non-crystalline InGaZnO₄ formed by cooling at 270 kelvin per picosecond, O atom (bonded to 1 In and 2 Ga at 1.87 to 2.13 Å), pristine, quenched model 1 by r2SCAN with semicore states (remark: such values missed their lab check; a learned potential made the glass) -> ¹⁷O NMR quadrupolar coupling parameter C_Q 6.03 MHz